Formula; Space group; Theory; Remark; Result
AsCd3ClI2; #6; r2SCAN+rVV10; -; "E above hull 38 meV/atom; cohesive energy Ec 2.24 eV/atom; volumetric mass density 5.08 g/cm3; formation energy with SOC -0.625 eV/atom"
As7Cu9Mn3Pr2; #174; r2SCAN meta-GGA; -; "Pr 5d electron count per atom (filled states) 2.3; centre of gravity of the occupied Pr 5d states with respect to the Fermi energy -3.68 eV; Mn 3d electron count per atom (filled states) 5.5; centre of gravity of the occupied Mn 3d states with respect to the Fermi energy -3.73 eV; Cu 3d electron count per atom (filled states) 9.7; centre of gravity of the occupied Cu 3d states with respect to the Fermi energy -3.65 eV"
Mg4MnTe5; #82; r2SCAN+rVV10; -; C16 5.1 GPa
C32H16GeI2N8; #2; r2SCAN+rVV10; -; "N 2p electron count per atom (filled states) 3.5; centre of gravity of the occupied N 2p states with respect to the top of the valence band -5.08 eV; H 1s electron count per atom (filled states) 0.7; centre of gravity of the occupied H 1s states with respect to the top of the valence band -6.27 eV; I 5p electron count per atom (filled states) 5.4; centre of gravity of the occupied I 5p states with respect to the top of the valence band -1.17 eV"
Ti(SO4)2·2H2O; P21/c; r2SCAN+rVV10; -; formation energy from the elements -1.6 eV/atom
Al3C3Mo4V2; #15; r2SCAN meta-GGA; -; "principal component of the electric field gradient at the vanadium site 1.37 ×10²¹ V/m²; EFG asymmetry parameter η at the V site 0.08; magnitude of CQ(V) 1.73 MHz; maximum vanadium nuclear quadrupole resonance (NQR) frequency 0.370 MHz"
YBi7Ti6O24; P1; r2SCAN meta-GGA; -; "nearest-neighbour Ti–O distance 1.73 Å; nearest-neighbour Bi–O distance 2.19 Å; nearest-neighbour Y–O distance 2.29 Å"
EuNi2P4; #70; r2SCAN meta-GGA; metallic, and in good metals electrons carry most of the heat; "bulk-to-shear modulus ratio 2.09; speed of sound (longitudinal) 5.76 km s⁻¹; sound velocity vT (shear mode) 3.11 km s⁻¹; vm 3.48 km s⁻¹; Debye temperature TD 408 K; minimum lattice thermal conductivity 1.0 W/m-K"
NbO6PbTa; #163; r2SCAN meta-GGA; -; "effective mass of electrons in the (001) plane 1.4 m_e; me*[001] 1.0 m_e"
Ti2O(PO4)2·2H2O; #2; r2SCAN meta-GGA; -; "O 2p electron count per atom (filled states) 5.0; centre of gravity of the occupied O 2p states with respect to the top of the valence band -3.00 eV"
Ag9Al2Sr; #141; r2SCAN meta-GGA; -; "orbital-resolved DOS at EF for Sr 4d (eV⁻¹ per Sr atom) 0.54; orbital-resolved DOS at EF for Ag 4d (eV⁻¹ per Ag atom) 0.052; orbital-resolved DOS at EF for Al 3p (eV⁻¹ per Al atom) 0.66"
La6P3S2Te; #12; r2SCAN+rVV10; -; "plasma frequency ωp 3.60 eV; vF,rms 5.94 ×10⁵ m/s; λ × ρ0 23.6 ×10⁻¹⁶ Ω m²; min. plasma freq. 3.35 eV; Drude plasma energy (maximum over directions) 3.76 eV; resistivity–mean free path product along the best axis 22.3 ×10⁻¹⁶ Ω m²"
CrHO2Sr; #123; HSE06 hybrid DFT; -; theoretical electronic band gap 2.7 eV
Cl2ITl; #194; r2SCAN+rVV10; -; "effective mass of electrons in the (001) plane 2.2 m_e; me*[001] 0.52 m_e"
TaNbPd6; Pmm2; r2SCAN meta-GGA; -; "shear modulus 74.5 GPa; Young's modulus of elasticity 201 GPa; Poisson ratio (ν) 0.35; volumetric mass density 12.4 g/cm3; incompressibility K 220 GPa; elastic anisotropy index Aᵁ 0.69"
Br6Cs2Ru; #225; r2SCAN+rVV10 shifted to the HSE06 gap; -; "long-wavelength refractive index 2.11; ion-clamped dielectric constant 4.44; optical constant n at 589 nm 2.19; optical absorption edge at 1 μm⁻¹ (direct transitions only) 1.80 eV; theoretical onset energy in excess of the band gap Eg 0.22 eV; optical absorption edge at 10 μm⁻¹ (direct transitions only) 1.88 eV"